{"formula": "Ti₂CuNi₃Al₂", "sg": "No. 115", "xc": "DFT-r2SCAN", "heat of formation [eV atom⁻¹]": -0.57}
{"formula": "Pb₅S₄Te", "sg": "No. 166", "case": "+2% biaxial strain in (112̄0), no Poisson relaxation", "xc": "DFT-HSE06", "wavenumber of the lowest-lying optical phonon at the Brillouin zone centre (negative if imaginary) [cm^-1]": -60.15}
{"formula": "SbSO₃F", "sg": "No. 11", "xc": "DFT-HSE06", "remark": "without LO-TO splitting", "highest phonon wavenumber at q = 0 (without LO–TO splitting) [cm^-1]": 1030}
{"formula": "Co₂Ni₂AsP", "sg": "No. 74", "xc": "DFT-HSE06", "remark": "doubtful: the cell and its end members may not have kept one structure", "energy of mixing ΔE_mix (reference states: CoNiP and CoNiAs, both in space group P4/nmm) [meV atom⁻¹]": 12.58}